Computed values

With optB88-vdW//r2SCAN+rVV10, we obtain for the reaction [C2H5O]* + Hf(OtBu)4 → OtBu* + [C2H5O]Hf(OtBu)3 (Hf(OtBu)4 = tetrakis(tert-butoxo)hafnium) at a full inhibitor layer of ethanol (bound by EtOH → C2H5O* + ½ H2; 4.7 per nm²), less one molecule per cell, on bare (111) face of copper (1.48 nm² cell) (remark: not checked against measurements) a reaction energy (from the separated reactants to the adsorbed products) of -1.26 eV and a reaction energy (from the separated reactants to the separated products) of 0.06 eV.
With r2SCAN+rVV10//rev-vdW-DF2, we obtain for the surface reaction NH3(ads) + O(ads) → NH2(ads) + OH(ads) on Ru(0001) bearing 5.9 preadsorbed O per nm² (1.02 nm² cell) (remark: not checked against measurements) a reaction energy (each species adsorbed separately) of 0.99 eV.
With r2SCAN+rVV10, we obtain for the reaction Si-O + HCl → Si-Cl + H-O of one molecule with one Si-O bond in phosphosilicate glass (PSG) with P:Si = 1:8 (Si32P4O74 model) (at one 1.61 Å bond picked as typical, with the attacked Si bonded to 4 O, and the leaving O to 2 Si at an angle of 158° to the bond) (remark: this method missed its lab check on reaction energies; the glass is a bond-switching model) a reaction energy (from the free gas and the empty glass, negative if favourable) of 0.48 eV.
With optB88-vdW//rev-vdW-DF2, we obtain for SiH3SiHSiH3* → SiH3SiH* + SiH3* on Co/Si-terminated CoSi(100) (remark: not checked against measurements) a reaction energy (each species adsorbed separately) of 0.41 eV.
Calculations on MoO2Cl2* decomposition to MoOCl2* + O* over Mo/N-terminated β-Mo2N(001) with r2SCAN+rVV10//rev-vdW-DF2 (remark: this method puts whole depositions too far uphill) yield a reaction energy (each species adsorbed separately) of 1.22 eV.
Calculations on the reaction PF3* → PF2* + F* on Al/Ni-terminated NiAl(110) with optB88-vdW//rev-vdW-DF2 (remark: not checked against measurements) yield a reaction energy (each species adsorbed separately) of -0.19 eV.
With rev-vdW-DF2, we obtain for the reaction CCHCHCHO* + O* → CCHCHCO* + OH* on the W(110) surface (remark: not checked against measurements) a reaction energy (each species adsorbed separately) of 0.62 eV.
Calculations on the reaction Al(N(CH3)2)2(Cp)* → Al(N(CH3)2)(Cp)* + N(CH3)2* on Al-terminated Al3Ti(110) with rev-vdW-DF2 (remark: this method puts whole depositions too far uphill) yield a reaction energy (each species adsorbed separately) of -0.43 eV.
Calculations on the reaction Cl* + H* → HCl(g) (recombinative desorption) at the two atoms of one dimer (Si-Cl and Si-H) on otherwise clean Si0.25Ge0.75(001)(2×1) (2.51 nm² cell) with rev-vdW-DF2//r2SCAN+rVV10 (remark: not checked against measurements; one random arrangement of the alloy) yield a reaction energy (to the separated products) of 2.56 eV.
With r2SCAN+rVV10//rev-vdW-DF2, we obtain for the dissociation of adsorbed CH2C(O)CHCHCHC into adsorbed CH2C(O)CCHCHC and H on Rh(211) (remark: not checked against measurements; the slab's lower magnetic state isn't used) a reaction energy (each species adsorbed separately) of -0.28 eV.
Calculations on Ta(NH)Cl4(ads) → TaCl4(ads) + NH(ads) on ε-TaN(10-11) (N termination) with rev-vdW-DF2 (remark: this method puts whole depositions too far uphill; a bond is so stretched that an adsorbate may be little more than its pieces) yield a reaction energy (each species adsorbed separately) of -0.63 eV.
With RPBE//rev-vdW-DF2, we obtain for the reaction CHCHCHCH* + O* → CHCHCHC* + OH* on the Mo(110) surface (remark: not checked against measurements) a reaction energy (each species adsorbed separately) of 0.75 eV.
Calculations on the reaction C2H5O* + H2 → EtOH + H* at a full inhibitor layer of ethanol (bound by EtOH + OH* → C2H5O* + H2O; 3.4 per nm²) on amorphous SiO2 with 4.1 OH per nm² (1.45 nm² cell) with optB88-vdW//r2SCAN+rVV10 (remark: r2SCAN+rVV10 missed its lab check on layers' densities and losses; one patch of a glass that a learned potential made; the slab has a lower form) yield a reaction energy (from the separated reactants to the adsorbed products) of 0.77 eV, a reaction energy (from the separated reactants to the separated products) of 1.37 eV and a desorption energy of the gaseous product of 0.60 eV.
With rev-vdW-DF2 on r2SCAN+rVV10 geometries, we obtain for the reaction Si-CH3 + H2O → Si-OH + CH4 of one molecule with one Si-CH3 bond in OSG network (SiCOH) of composition Si30C10O55H30 with a third as many CH3 groups as silicon atoms (at one 1.83 Å bond picked for a low transition state, with the attacked Si bonded to 3 O and 1 C, and the leaving C to 3 H and 1 Si at angles of 109°, 111° and 113° to the bond) (remark: the same calculation in r2SCAN+rVV10 missed its lab check on reaction energies; the glass is a bond-switching model) a reaction energy (from the free gas and the empty glass, with the by-product removed to the gas, negative if favourable) of -1.17 eV.
Calculations on the reaction O-H* + HfCp(NMe2)3 → O-Hf(C5H5)(NMe2)2* + HNMe2 (HfCp(NMe2)3 = (cyclopentadienyl)tris(dimethylamido)hafnium) at a full inhibitor layer of acetylacetone (enol) (bound by Hacac + OH* → C5H7O2* + H2O; 3.3 per nm²), less one molecule per cell, on OH-terminated amorphous HfO2 (6.7 OH nm⁻²) (1.19 nm² cell) with rev-vdW-DF2//r2SCAN+rVV10 (remark: not checked against measurements; a surface atom is drawn up, over an unknown barrier; one patch of a glass that a learned potential made) yield a reaction energy (from the separated reactants to the adsorbed products) of 0.23 eV and a reaction energy (from the separated reactants to the separated products) of -0.21 eV.
Calculations on the reaction Ti(N(CH3)2)2* → Ti(CH3NCH2)(N(CH3)2)* + H* on N/Ti-terminated TiN(100) with optB88-vdW//rev-vdW-DF2 (remark: this method puts whole depositions too far uphill) yield a reaction energy (each species adsorbed separately) of 0.61 eV.